Calculated properties

non-crystalline HfO2 carrying 6.7 OH per nm² of surface, intact adsorbed CH2, coverage 0.84 per nm² | r2SCAN on r2SCAN+rVV10 geometries (remark: one small patch, and a learned potential made the glass; at best metastable, as a reacted form is lower; a bond of the surface opens) | shift of the vacuum level by the adsorbate (relative to the adsorbate-free surface): 0.02 eV
wurtzite GaN (space group P63mc), phosphorus-vacancy pair (P_N–V_N), net spin 1 μB at charge 0 and 0 μB at charge -1 | HISS (remark: such values missed their lab check) | relaxation energy (charge 0, from the geometry of charge -1): 0.79 eV | Huang Rhys factor (charge 0, from the geometry of charge -1): 26 | effective phonon energy (charge 0, along the 0/-1 configuration coordinate): 26 meV | relaxation energy (charge -1, from the geometry of charge 0): 0.80 eV | Huang Rhys factor (charge -1, from the geometry of charge 0): 24 | effective phonon energy (charge -1, along the 0/-1 configuration coordinate): 29 meV
clean Si(001)-2×1, strained by +1.5% in its plane, neutral As atom on Si's site, 2.44 nm² cell | r2SCAN+rVV10 (remark: a carrier lies partly on the slab's underside; the reference's carrier lies at the surface, so it depends on that one's depth) | change in the cell's outward dipole (with As in the top atomic layer, from the slab with As in the ninth atomic layer): 0.72 e Å | change in the cell's outward dipole (with As in the second atomic layer, from the slab with As in the ninth atomic layer): 0.66 e Å | change in the cell's outward dipole (with As in the third atomic layer (between the dimer rows), from the slab with As in the ninth atomic layer): 0.85 e Å | change in the cell's outward dipole (with As in the third atomic layer (under a dimer row), from the slab with As in the ninth atomic layer): 0.62 e Å | change in the cell's outward dipole (with As in the fourth atomic layer (between the dimer rows), from the slab with As in the ninth atomic layer): 0.51 e Å | change in the cell's outward dipole (with As in the fourth atomic layer (under a dimer row), from the slab with As in the ninth atomic layer): 0.57 e Å
HfB2 (space group P6/mmm), migration of the carbon interstitial | RPBE on rescaled r2SCAN geometries (remark: not checked against measurements) | migration barrier for diffusion in three dimensions (without zero-point energy): 2.12 eV | migration barrier for diffusion in three dimensions (with zero-point energy from r2SCAN): 2.07 eV
amorphous In-Ga-Zn oxide (In:Ga:Zn = 1:2:1), O atom (bonded to 1 In, 1 Ga and 2 Zn; 2.68 Å from the defect) at an O vacancy with one H 3.5 Å away (charge -1; as H on metal; the missing O was bonded to 1 In and 2 Ga; the metals nearest to the vacant site are In at 1.5 Å, Ga at 1.7 Å, In at 2.6 Å, Ga at 2.9 Å and Ga at 3.2 Å) | DFT-r2SCAN (remark: such values missed their lab check; a learned potential made the glass; metals trap two of the electrons, and in HSE06 such forms are almost never as stable as charge +1) | quadrupole coupling C_Q of ¹⁷O: 2.46 MHz | field-gradient asymmetry η: 0.89
near-interfacial O vacancy in the Al2O3/InAs(001) heterostructure (In-terminated substrate), 4.5 Å into the amorphous Al2O3 from interface 2, the lower cation-terminated (001) face of InAs against Al2O3, at a site bonded to 3 Al | DFT-HSE06 (remark: one site in one model) | net spin moment (charge state +2): 0.00 μB | shortest distance across the vacancy, Al-Al (charge state +2): 3.36 Å
fluorinated anatase TiO2(001) carrying 4.7 atop F per square nanometre, etch step HBr(g) → Br (on 1 Ti) + H (on 1 O), with the surface's Ti-F formed (HBr splitting its H-Br bond, starting over Ti and O), 1.28 nm² cell | rev-vdW-DF2//r2SCAN+rVV10 (remark: not checked against measurements; a higher saddle may lie on the way; the saddle covers only a later part of the step) | activation barrier (from the adsorbed state): 0.25 eV | transition-state energy (relative to the separated reactants): 0.01 eV | overall barrier (largest rise from any state to a later one): 0.25 eV
nitrogen on the oxygen site near the interface of a-Al2O3 on a-In3GaZn2O8, 6.9 Å into the amorphous In3GaZn2O8 from interface 1, at a site bonded to 1 Ga + 1 In + 2 Zn, Fermi level at the VBM of amorphous In3GaZn2O8, against N2 molecules and O2 molecules | HISS (remark: one site in one model; not checked against measurements) | formation energy (charge 0): 4.89 eV | formation energy (charge -1): 6.49 eV
ZrN (space group Fm-3m), dissolved Pd, rich limits set by the pure elements or spontaneous vacancies, ignoring other compounds | RPBE on r2SCAN geometries (remark: not checked against measurements) | equilibrium activation energy of diffusion as an interstitial, from its most stable site (Zr-rich): 5.96 eV | equilibrium activation energy of diffusion as an interstitial, from its most stable site (N-rich): 6.85 eV
α-As2Te3 (space group C2/m), silver dopant on an arsenic site, on the 4i site with 6 Te neighbours at a mean 2.87 Å | G0W0 from r2SCAN + r2SCAN+rVV10 relaxation energies (remark: spin-orbit coupling matters here, and is left out; less sure for a partly filled d or f shell; not converged with the cell's size; not checked against measurements) | transition level above valence band (-1/-2): 0.29 eV
bare Ru(0001), band of the antisymmetric deformation of CH3 bonded to C (4 modes per cell) at the reacting site after the step ZnEt2 → ZnEt* + Et*, 1.0 nm² cell | rev-vdW-DF2 (remark: not checked against measurements; the product may have lower forms) | infrared intensity (per cell, field normal to the surface): 2.0 km/mol
S_Zr defect 4.6 Å beneath the Si-terminated (021) surface of ZrSi2, axes c < a < b, S relaxes off the site | r2SCAN+rVV10 on rescaled rev-vdW-DF2 geometries (remark: the same calculation in rev-vdW-DF2 missed its lab check on pure metals) | substitution energy (S taken from gaseous H2S minus H2, Zr returned to solid Zr): 4.36 eV